First-principles data

| Formula | Space group | System | Method | Remark | Result |
|---|---|---|---|---|---|
| Bi3Sb2S | P-3m1, no. 164 | - | HSEsol | - | DOS within ~0.2 eV of EF 0.528 states/eV per atom |
| AgGaSe2 | P3m1 | - | DFT-r2SCAN | - | DOS within ~0.2 eV of EF 0.165 states/eV per atom; average electron speed at the Fermi level 2.292 10⁵ m/s |
| Y2RuAl | P4/mmm, no. 123 | - | DFT (LDA) | - | DOS within ~0.2 eV of EF 0.538 states/eV per atom; average electron speed at the Fermi level 4.630 10⁵ m/s |
| Y3InO | Pm-3m, no. 221 | fixed Y3AlO cell | HISS | - | DOS within ~0.2 eV of EF 0.505 states/eV per atom |
| WPt | Amm2, no. 38 | - | WC | - | DOS within ~0.2 eV of EF 0.570 states/eV per atom |
| CaAgAs | I4/mmm, no. 139 | fixed CaLiAs cell | DFT-r2SCAN | - | DOS within ~0.2 eV of EF 0.399 states/eV per atom |
| Ti4GaSn | P-6m2, no. 187 | - | DFT-HSE06 | - | DOS within ~0.2 eV of EF 0.555 states/eV per atom; Hill shear modulus 72.14 GPa; Hill-averaged Young's modulus 182.9 GPa; single-crystal elastic constant C11 236.8 GPa; single-crystal elastic constant C12 120.7 GPa; single-crystal elastic constant C13 50.49 GPa |
| Ni4Cu3 | R3, no. 146 | - | DFT (LDA) | - | DOS within ~0.2 eV of EF 1.182 states/eV per atom; spin polarization P close to the Fermi level -48.22 %; maximum spin magnetic moment on a single atom 0.334 μ_B |
| MgYLu2O | P4/mmm, no. 123 | fixed MgYSc2O cell | DFT-r2SCAN | - | DOS within ~0.2 eV of EF 0.460 states/eV per atom; ħω_p (directional average) 3.473 eV; in-plane Drude plasma frequency 3.358 eV; c-axis Drude plasma frequency 3.692 eV; direction-averaged resistivity scaling figure of merit (ρ0λ) 18.70 10⁻¹⁶ Ω m²; basal-plane resistivity scaling figure of merit (ρ0λ) 20.07 10⁻¹⁶ Ω m² |
| MgMnSi | P4/nmm | - | vdW-DF-cx | not the ground state | DOS within ~0.2 eV of EF 0.537 states/eV per atom; spin polarization P close to the Fermi level -7.94 %; maximum spin magnetic moment on a single atom 1.956 μ_B |
| HfPt2Se4Te2 | P-3m1, no. 164 | - | rVV10 | doubtful | DOS within ~0.2 eV of EF 0.316 states/eV per atom |
| Al2B | P6_3/mmc, no. 194 | - | rev-vdW-DF2 | doubtful | DOS within ~0.2 eV of EF 0.417 states/eV per atom |
| TaW2Nb | C2/m, no. 12 | - | HISS | - | DOS within ~0.2 eV of EF 0.660 states/eV per atom; average electron speed at the Fermi level 6.698 10⁵ m/s |
| PtBiTe | Pmn2_1, no. 31 | - | r²SCAN+SOC | - | DOS within ~0.2 eV of EF 0.533 states/eV per atom |
| Ca2CdNSb | P4/mmm | on the lattice of Ca2ZnNSb | SCAN | - | DOS within ~0.2 eV of EF 0.054 states/eV per atom |
| ScAu2Sn | P4/mmm, no. 123 | - | DFT-HSE06 | - | DOS within ~0.2 eV of EF 0.473 states/eV per atom; average electron speed at the Fermi level 7.140 10⁵ m/s; Hill shear modulus 34.18 GPa; Hill-averaged Young's modulus 92.53 GPa; single-crystal elastic constant C11 146.7 GPa; single-crystal elastic constant C12 79.92 GPa |